gas-phase reaction Ti(NEt2)(OMe)3 → Ti(NHEt)(OMe)3 + C2H4; r²SCAN-D4//PBE0-D3(BJ) (remark: not checked against measurements); ΔH^‡(298 K), single step 261.6 kJ mol⁻¹
gas-phase protolysis Cu(hfac)(vtms) + HCl → Cu(vtms)Cl + Hhfac, Hhfac: hexafluoroacetylacetone (enol), hfac: hexafluoroacetylacetonate, vtms: vinyltrimethylsilane, SiC5H12; PW6B95-D3(BJ)//ωB97X-D3(BJ) (remark: the same calculation in ωB97M-V missed its lab check on activation energies; the saddle lies below the separated products); activation enthalpy ΔH‡ at 298 K for the singlet pathway from isolated reactants 0.2 kJ mol⁻¹
gas-phase reaction Ge(NEt2)4 → Ge(NHEt)(NEt2)3 + C2H4; ωB97M-V//PBE0-D3(BJ) (remark: not checked against measurements); ΔH^‡(298 K), single step 268.7 kJ mol⁻¹; Gibbs free energy of activation at 298 K and 1 bar (one step) 270 kJ mol⁻¹; Gibbs free energy of activation at 500 K and 1 bar (one step) 271 kJ mol⁻¹; Gibbs free energy of activation at 700 K and 1 bar (one step) 271 kJ mol⁻¹
homogeneous gas-phase protolytic reaction between SiHCl₃ and N₂H₄ producing SiHCl₂NHNH₂ and HCl; PBE0-D3(BJ)//ωB97X-D3(BJ) (remark: the same calculation in ωB97M-V missed its lab check on activation energies); activation enthalpy ΔH‡ at 298 K for the singlet pathway from isolated reactants 28.0 kJ mol⁻¹